Simulation summary

Si2H6 on Si-terminated C54 TiSi2(111) with 8.8 preadsorbed Si atoms per nm², 1.36 nm² cell
functional: rev-vdW-DF2
longest Si-H bond length within the adsorbate: 1.50 Å
Si-Si bond length within the adsorbate: 2.35 Å

C2 adsorbed on the Al/Ni-terminated NiAl(110) surface
functional: rev-vdW-DF2
shortest bond from adsorbate C to surface Al: 1.94 Å
shortest bond from adsorbate C to surface Ni: 2.12 Å
C-C bond length within the adsorbate: 1.30 Å

amorphous InGaZnO4 (cooled at 3 K/ps), In atom (bonded to 6 O; 3.29 Å from the defect) at interstitial H (charge +1; as a hydroxyl; nearest metals Zn at 2.4 Å, Zn at 2.5 Å, In at 2.6 Å, Ga at 2.9 Å and In at 3.0 Å)
functional: r²SCAN
remark: such values missed their lab check, which had only other elements; a learned potential made the glass; includes a lasting rearrangement of the glass
quadrupole coupling C_Q of ¹¹⁵In: 130 MHz
field-gradient asymmetry η: 0.45

reaction Rh(hfac)(CO)* → Rh(hfac)* + CO* on Rh(211), hfac: hexafluoroacetylacetonate
functional: RPBE//rev-vdW-DF2
remark: this method puts whole depositions too far uphill
reaction energy (each species adsorbed separately): -0.15 eV

second transition state in the aqueous oxidation of the Si-Sn bond of SiH3-SnH3 (a cluster model of SiGeSn) by H2O2, 3 further explicit waters, etchant at 1 mol/L, multistep oxidation; at this point: Sn-O forms, O-O breaks and 2 H transfers
functional: ωB97M-V/SMD//B3LYP-D4
Si-Sn Wiberg bond order (bond to the leaving group): 0.03
intrinsic atomic orbital charge on the central Si: 1.02 e
intrinsic atomic orbital charge on the leaving Sn: -0.16 e

the gas-phase reaction GaI3 + H2O → GaI2(OH) + HI
functional: ωB97M(2)//PBE0-D3(BJ)
remark: not checked against measurements
reaction enthalpy at 298 K: 67.6 kJ/mol

AlH2(CH3) adsorbed on the Al/Co-terminated CoAl(110) surface
functional: rev-vdW-DF2
zero-point energy change on adsorption: 0.02 eV
net Bader charge on the adsorbate: 0.45 e
work function change on adsorption (one adsorbate per 0.91 nm²): -0.40 eV
highest harmonic wavenumber of the adsorbate: 3024 cm-1

wurtzite gallium nitride, substitutional chromium impurity at the gallium site (Cr_{Ga}), charge 0, spin 3/2, about C1 symmetry, nucleus: Ga with 4 N at 1.94 to 1.96 Å, 3.21 Å from the atom with the most spin
functional: PBEsol on HSE06 geometries
remark: the isotropic part lacks core polarization
isotropic ⁶⁹Ga hyperfine coupling a: 26.1 MHz
axial ⁶⁹Ga hyperfine coupling b (A∥ = a + 2b): 1.01 MHz

cobalt disilicide, (113)-oriented surface, fluorite structure, unreconstructed, terrace ending in a whole Si-Co-Si layer, vicinal to (111), second lowest-energy edge termination in PBEsol at midway chemical potentials, whose least coordinated atom is Si with 5 neighbours, stoichiometric
functional: r2SCAN+rVV10 on rescaled PBEsol geometries
remark: not checked against measurements
work function: 5.0 eV

Si + Pd system (two neutral atoms in free space), lowest electronic state found, spin-unrestricted
functional: scalar-relativistic Hartree-Fock
remark: unlike r2SCAN's
net number of unpaired spins (0.9 Å apart): 4
net number of unpaired spins (1.4 Å apart): 2
net number of unpaired spins (1.5 Å apart): 2
net number of unpaired spins (1.6 Å apart): 2
net number of unpaired spins (1.8 Å apart): 2
net number of unpaired spins (2 Å apart): 2

electron-impact cracking of SeO2Cl gas to SeO2⁺ + Cl + 2e⁻
functional: ωB97M-V//ωB97X-D3(BJ)
remark: not checked against measurements
thermochemical threshold energy at 0 K: 12.17 eV

amorphous 1:1:4 indium-gallium-zinc oxide, Zn atom (bonded to 4 O; 2.90 Å from the defect) at an O vacancy holding one H (charge -1; as H on metal; the missing O was bonded to 4 Zn; nearest metals Zn at 1.1 Å, Zn at 1.6 Å, Zn at 2.2 Å, Zn at 3.2 Å and Zn at 3.3 Å)
functional: HSE06 on r2SCAN geometries
remark: such values missed their lab check; a learned potential made the glass; metals trap two of the electrons, and in HSE06 such forms are almost never as stable as charge +1; includes a lasting rearrangement of the glass
quadrupole coupling C_Q of ⁶⁷Zn: 20.2 MHz